Calculated properties

| crystal | space group | case | functional | remark | result |
|---|---|---|---|---|---|
| cubic Y2O3 | Ia-3 | F on O's site next to Ge on Y's site, charge -1, spin 1/2, on the Y site with 6 O at a mean 2.28 Å, about C1 symmetry, nucleus: O with 3 Y at 2.13 to 2.22 Å, 3.39 Å from the atom with the most spin | DD-PBE0 on HSE06 geometries | - | isotropic ¹⁷O hyperfine coupling a -10.9 MHz; axial ¹⁷O hyperfine coupling b (A∥ = a + 2b) -1.86 MHz; quadrupole coupling eQVzz/h of ¹⁷O 1.27 MHz; net spin on the atom (in its Voronoi cell) 0.024 electrons |
| Y at the symmetric Σ7 [-111] tilt grain boundary on the (321) plane in bcc Mo | - | optimal segregation site, A = 0.93 nm² per solute atom | r²SCAN | - | shortest Y-Mo distance from the solute 2.83 Å; Bader charge of the Y solute 1.42 e; Voronoi volume of the Y solute 20.4 Å³ |
| the 180° domain wall on (100) in polar orthorhombic (Pca21) HfO2 | - | with the tetragonal pattern kept and the polar layers shifted by half a cell | PBEsol | not checked against measurements; the functionals may have ended in unlike forms of the wall | wall energy 437.1 mJ/m² |
| a shorted capacitor of polar (Pca21) Hf0.5Zr0.5O2 (001) between Ta-ended TaN(111) electrodes | - | 8 cation planes thick, ordered alloy, rock-salt TaN strained to fit the film, abrupt single-domain model, polarization counted from cubic fluorite, with 1/2 O added and 1/2 H added for each outermost cation at its top interface, polarized away from the top interface | LDA on r2SCAN+rVV10 geometries | not checked against measurements; an electrode reconstructed; an electrode reconstructed in the reference capacitor; includes any change in the interface's reconstruction | energy change from the stoichiometric interface (relative to O2 and H2 at 0 K, uncorrected) -5.89 eV per OH added |
| F-modified AlN(0001) surface (3 F per 4 top Al) after exchanging 6.0 N per nm² for 3 F each | - | surface unit cell of 1.00 nm² | rev-vdW-DF2//r2SCAN+rVV10 | a rebuilt layer, which a real surface needn't reach; the polar slab has an unscreened field | shift of the vacuum level from the unmodified surface (against the potential deep in the slab) -0.02 eV |
| TaKO3 | Pm-3m | cubic perovskite, (001)[110] shear, remaining stress components relaxed | r²SCAN | past the first instability in r2SCAN | shortest K-O distance (among the unstrained crystal's neighbours, at the highest stress) 2.61 Å; longest K-O distance (among the unstrained crystal's neighbours, at the highest stress) 3.36 Å; shortest Ta-O distance (among the unstrained crystal's neighbours, at the highest stress) 1.96 Å; longest Ta-O distance (among the unstrained crystal's neighbours, at the highest stress) 2.29 Å |
| gas-phase dissociative ionization e⁻ + CoCp(C4H6) → Co(C4H6) + Cp⁺ + 2 e⁻ | - | ligand: butadiene | r2SCAN-D4//ωB97X-D3(BJ) | not checked against measurements; the double hybrid and the other functionals disagree; a ground state's spin is unsure | thermochemical threshold energy at 0 K 12.42 eV |
| amorphous Al2SiO5 | - | one Ne atom, at one cell's bottleneck, in a ring of 3 Al, 3 Si and 6 O atoms, centred 1.65 Å from the nearest atom of the undisturbed glass, closest contact Ne to O 2.29 Å | r2SCAN+rVV10 | not checked against measurements; a learned potential made the glass; bonds of the glass change | barrier to permeation (highest point of the easiest path through the glass, relative to the free gas) 1.00 eV; barrier to diffusion (highest point of the easiest path through the glass, relative to the lowest site) 1.15 eV; zero-point correction to the barrier to permeation 0.04 eV |
| HfBr2* → HfBr* + Br* on Hf/N-terminated HfN(100) | - | - | RPBE//rev-vdW-DF2 | this method puts whole depositions too far uphill | reaction energy (each species adsorbed separately) 0.66 eV |
| grain-boundary diffusion of Nb along the (10-11)[1-210] symmetric tilt boundary of hcp Ru | - | - | r²SCAN | this method missed its lab check | migration barrier of the pair of substitutional Nb and a vacancy on Ru sites (along [1-210]) 1.95 eV; migration barrier of the pair of substitutional Nb and a vacancy on Ru sites (along [10-1-2]) 2.67 eV |
| amorphous InGaZnO4 quenched at 3 K/ps | - | H atom (neighbours Zn at 1.65 Å (which has 4 O), Ga at 1.65 Å (2 O); nearest O at 2.58 and 2.60 Å) at an O vacancy with one H 2.3 Å away (charge -1; as H on metal; the missing O was bonded to 2 In and 1 Ga; the metals nearest to the vacant site are Ga at 1.4 Å, In at 1.8 Å, In at 2.2 Å, Ga at 3.3 Å and Zn at 3.5 Å) | LAK on r2SCAN geometries | such values missed their lab check, which had only other elements; a learned potential made the glass; metals trap two of the electrons, and in HSE06 such forms are almost never as stable as charge +1 | quadrupole coupling C_Q of ²H 0.104 MHz; field-gradient asymmetry η 0.11 |
| RP-type layered perovskite Sr5Sn4O13 | - | clamped (fixed-strain) response of stress-free Cmc2_1, a ≤ b on the ideal Ruddlesden-Popper axes, one domain, 0 K | PBEsol | not checked against measurements | lowest principal static permittivity 15.0; middle principal static permittivity 15.6; highest principal static permittivity 18.8 |
| HfSiO4 | I41/amd | P on Si's site next to Si on Hf's site, in its lowest form at each charge | r²SCAN | the supercell may bias an open shell's anisotropy; not checked against measurements | slope of the formation energy with tensile biaxial strain in the (001) plane (charge 0) 44 meV/%; slope of the formation energy with tensile strain under uniaxial stress along [100] (charge 0, minimum over orientations) -27 meV/%; slope of the formation energy with tensile strain under uniaxial stress along [100] (charge 0, maximum over orientations) 69 meV/% |
| SiHI3* → SiI3* + H* on the Ni/Si-terminated NiSi(010) surface (lattice parameters b < a < c) | - | - | r2SCAN+rVV10//rev-vdW-DF2 | the same calculation in rev-vdW-DF2 missed its lab check; no saddle was found on the path; a reactant or product has no intact minimum | energy of the proposed path's top relative to the gas-phase reactant -2.34 eV |
| a-InGaO (In:Ga = 1:1) | - | Ga atom (bonded to 4 O; 3.97 Å from the defect) at an O vacancy with one H 2.6 Å away (charge -1; as H on metal; the missing O was bonded to 2 In and 1 Ga; the metals nearest to the vacant site are Ga at 1.6 Å, In at 1.9 Å, In at 2.0 Å, Ga at 3.6 Å and In at 3.7 Å) | LAK on r2SCAN geometries | such values missed their lab check; a learned potential made the glass; metals trap two of the electrons, and in HSE06 such forms are almost never as stable as charge +1 | quadrupole coupling C_Q of ⁷¹Ga -20.5 MHz |
| 4H-SiC | - | complex formed by a Ge-for-Si substitution and a vanadium-for-Si substitution, 4H polytype, charge 0, spin 1/2, on the hexagonal site of Si and the quasi-cubic site of Si, about Cs symmetry, nucleus: Si with 4 C at 1.86 to 1.90 Å, 3.15 Å from the atom with the most spin, mean of 2 alike | HSE06 | - | net spin on the atom (in its Voronoi cell) 0.008 electrons; net s spin on the atom (in its PAW sphere) 0.003 electrons; net p spin on the atom (in its PAW sphere) 0.004 electrons |